formula & case & theory & remark & O 1s core ionization energy (vacuum-level reference, calibrated using one measured peak) [eV] & ΔE$_B$(O 1s) relative to the substrate line [eV] & O 1s initial-state shift vs. the substrate line [eV] & final-state contribution to the O 1s core-level shift relative to the substrate peak [eV] \\
\hline
bare non-crystalline InGaZnO$_4$ & surface O atom (bonded to 3 Ga; 1.5 Å below the surface's top heavy atom) & r2SCAN ΔSCF on r2SCAN+rVV10 geometries & its lab check passed, but had no case like this; one small patch, and a learned potential made the glass & 537.15 & 1.11 & 0.73 & 0.38 \\